Crystal, Symmetry, Theory, Volume [Å^3/atom]
LiSrInAs2, P3m1, r²SCAN, 25